Calculated properties

zinc-blende GaAs [F-43m], (110) surface, 10.2 Å film by PBE -> theoretical band gap 0.9 eV; vs experimental value: bulk GaAs (F-43m): band gap 1.43 eV (bulk)